Simulation summary

PBEsol run on Al₂RuB₆ [R3̄m, #166], neutral B-on-Al antisite defect (B_Al), 36-atom host supercell finished: DOS near EF (about ±0.4 eV) = 0.217 states/eV per atom
PBE+D3(BJ) run on 3R-molybdenum(IV) sulfide, 2D form, 2L (remark: doubtful) finished: conduction band minimum below the vacuum level = 4.16 eV; vs lab value: MoS2 (P63/mmc): electron affinity 4 eV
RPBE run on Ti₂HfN₃ (001) surface [Immm, #71], 9.3 Å thick film finished: DOS near EF (about ±0.2 eV) = 0.350 states/eV per atom
PBE run on NbTaTiC₃ (110) surface [I4mm, #107], 4.4 Å thick film finished: nearest-neighbor distance averaged over all atoms = 2.146 Å, distance between the top and bottom atomic planes of the slab = 2.291 Å, minimum interatomic distance = 2.137 Å
HSE06 run on SrCaPCl [P4/mmm], (110) surface, 12.1 Å film finished: conduction band minimum below the vacuum level = 2.26 eV
HSE06@PBE run on ordered HfSn₀.₂₅Ge₀.₂₅Si₀.₅O₄ [P4̄m2, #115], neutral O-site vacancy (V_O) (site 3 of 4), 24-atom host supercell finished: calculated largest gap near EF = 3.383 eV, calculated energy separation between the highest filled and lowest empty states = 3.383 eV
PBEsol run on GaCrO₃ [R32, #155] finished: unit cell dimension a = 4.997 Å, unit cell dimension c = 13.34 Å
LDA run on theta-Al2Cu [I4/mcm], Pt substituting for Cu, 25% Pt finished: DOS near EF (about ±0.4 eV) = 0.328 states/eV per atom
PBE run on Au₄Ru [R3̄m, #166], Pt substituting for Ru (Pt_Ru), +1.5% (0001) biaxial strain ({111} of the parent cubic lattice), 14.3% Pt-doped finished: unit cell dimension a = 2.916 Å, unit cell dimension c = 35.37 Å, mean dopant-site bond length (CN = 12) = 2.934 Å, change in average atomic volume = 0.203 %
PBE+D3(BJ) run on Sb₂SeTe₂ [R3m, #160], 2D form, 1L finished: cleavage energy = 0.48 J/m²
r2SCAN run on Al₃ZnC₃ [R3m, #160], neutral N interstitial defect (Nᵢ), 28-atom host supercell finished: DOS near EF (about ±0.4 eV) = 0.200 states/eV per atom
PBEsol run on PtK₂H₄ (100) surface [I4/mmm, #139], 11.4 Å thick film finished: conduction band minimum below the vacuum level = 2.41 eV
rigid-ion Morse (force field) run on GeSi3O8 [Immm] finished: cell volume per atom = 8.6 Å^3/atom
PW91 run on niccolite (nickel arsenide) finished: DOS near EF (about ±0.4 eV) = 0.562 states/eV per atom
optB86b-vdW run on Sc2SeTe2 [R-3m], sheet, 2 layers finished: ionization potential (IP) = 5.32 eV
LDA run on BAs [P-6m2] finished: E_f = 0.44 eV/atom
PBE+D3(BJ) run on GeP [C2/m], Si substituting for Ge (site 3 of 3), 1 in 18 finished: unit cell dimension a = 14.47 Å, cell length b = 3.671 Å, unit cell dimension c = 8.976 Å, mean dopant-site bond length (CN = 4) = 2.337 Å, change in average atomic volume = -0.369 %
PBE+D3(BJ) run on BiIn2SbTe6 [Cm], sheet, 1 layer (remark: doubtful) finished: ionization potential (IP) = 5.12 eV
PBEsol run on cobalt monophosphide (100) surface [Pnma, #62], 5.0 Å thick film finished: DOS near EF (about ±0.2 eV) = 0.835 states/eV per atom
PBE run on CuBiSeO [P4/nmm, #129], As substituting for Se (As_Se), on 1 of 8 sublattice sites finished: unit cell dimension a = 3.952 Å, unit cell dimension c = 9.154 Å, mean dopant-site bond length (CN = 4) = 2.460 Å, change in average atomic volume = 0.407 %
PBEsol run on naquite (iron monosilicide), (001) slab, 4.4 Å thick film (remark: doubtful) finished: nearest-neighbor distance averaged over all atoms = 2.297 Å, distance between the top and bottom atomic planes of the slab = 2.922 Å, minimum interatomic distance = 2.283 Å
PBEsol run on ordered Zr₀.₅Ti₀.₅N (100) surface [Pmmn, #59], 9.3 Å thick film finished: E_vac − EF = 3.58 eV
LDA run on Na2ClBr [R-3m], (11-20) surface, 4.0 Å film finished: calculated bandgap = 4.05 eV
CHGNet 0.3.0 (machine-learned potential) run on tantalum(V) oxide (010) surface [Cmmm, #65], 13.0 Å thick film finished: surface formation energy = 0.49 J/m²